Computed values

Within optB88-vdW, L12 TiPd3 (ε_biax = +2.4% in the (111) plane) is found to have a calculated band-gap energy of 0.00 eV.
rock-salt ScN was studied in OFR2 (remark: doubtful: the gap is so narrow that the bands may be crossed or inverted), where its calculated band-gap energy equals 0.06 eV. In experiments on it, the band gap is 0.9 eV.
In4AsSb3 (space group Pc) was studied in HSE12, where its calculated band-gap energy equals 0.28 eV.
CrAl2 (space group Pnma) (spins alternating (010) planes) was studied in LAK, where its calculated band-gap energy equals 0.00 eV.